We ran GGA-PBEsol on a SrCd2As2(10-11) slab in P-3m1, #164 (film thickness 10.2 Å) and found that its computed minimum direct band gap is 0.569 eV.

When Hg4SeTe3 in Cm is calculated with SCAN (remark: doubtful: it includes the strain energy of another functional's geometry), the formation energy is -0.2 eV/atom.

We ran PBE+D3(BJ) on a sodium sulphide(110) slab in Fm-3m, #225 (film thickness 11.3 Å) (remark: doubtful: it includes the strain energy of another functional's geometry) and found that its surface energy σ is 0.6 J/m2.

When a (110) film of RuIr (about 8 Å thick ({100} on the underlying cubic axes), with Ge for the outermost Ir) is calculated with DFT-LDA, the near-Fermi-level density of states (DOS, window half-width ≈ 0.2 eV) is 1.238 states/eV per atom.

When the (100) surface of NaAu2CdGe2 in Imm2 (4.3 Å film) is calculated with GGA-PBE, the average nearest-neighbour interatomic distance is 2.650 Å, the height difference between the highest and lowest nuclei in the film is 3.650 Å and the smallest interatomic separation is 2.512 Å.

We ran rev-vdW-DF2 on a sheet of Hf2ZrTiN4Br4 in Fmm2 (2 layers) and found that its electron effective mass m* is 0.34 m_0.

We ran GGA-PBEsol on a CoAg(11-20) slab in P-6m2, #187 (film thickness 5.3 Å) and found that its work function is 4.4 eV.

We ran GGA-PBE on a CsCl-type TiRu(110) slab (film thickness 10.9 Å) and found that its work function is 4.5 eV.